Simulation summary

formula	case	functional	remark	infrared intensity (per cell, summed over both in-plane directions) [km/mol]
(101) surface of α-cristobalite SiO₂ with 4.9 Q³ silanols/nm²	band of the antisymmetric deformation of CH3 bonded to N (mixed with the antisymmetric deformation of CH3 bonded to C; 4 modes per cell) at the reacting site after the step O-H* + Mo(NtBu)2(NMe2)2 → O-Mo(NtBu)2(NMe2)* + HNMe2, 1.6 nm² cell	DFT-PBEsol	not checked against measurements; the product may have lower forms; rough, from few k-points	36
hydrogen-terminated silicon (100)-(2×1) with one hydrogen atom at each end of every dimer	band of the antisymmetric deformation of CH3 bonded to N (mixed with the antisymmetric deformation of CH3 bonded to C; 6 modes per cell) at the reacting site after the step Si-H* + Hf(NEtMe)4 → Si-Hf(NEtMe)3* + HNEtMe, 1.2 nm² cell	DFT-PBEsol	not checked against measurements; the product may have lower forms; rough, from few k-points	43